compound, space group, theory, result
trigonal Ca3Pd2Zn2As4 (0001) surface, "P-3m1, trigonal", r²SCAN, non-dissociative H2S adsorption energy with the r2SCAN functional -0.38 eV
orthorhombic GeSe, "Cmcm, orthorhombic", r2SCAN+rVV10, magnetic moment 0.00 μB per atom